DFT results

Calculations on AuSbO2 (R-3m) (-3% biaxial (0001) strain at constant perpendicular cell length) with r2SCAN meta-GGA yield a shortest center-to-vertex distance in the Sb coordination polyhedron of 2.277 angstrom and a longest Sb–neighbour distance in the first coordination sphere of 2.277 angstrom. Calculations on In6PBi2Sb3 (Cm) with r2SCAN meta-GGA yield a shortest center-to-vertex distance in the Sb coordination polyhedron of 2.811 angstrom and a longest Sb–neighbour distance in the first coordination sphere of 2.912 angstrom. Calculations on In8AlGaP6Sb4 (C2) with HSE06 hybrid DFT yield a shortest center-to-vertex distance in the Sb coordination polyhedron of 2.636 angstrom and a longest Sb–neighbour distance in the first coordination sphere of 2.773 angstrom. With r2SCAN meta-GGA, we obtain for Ti4Ru6Bi2SbAs (Cm) a shortest center-to-vertex distance in the Sb coordination polyhedron of 2.596 angstrom and a longest Sb–neighbour distance in the first coordination sphere of 3.090 angstrom.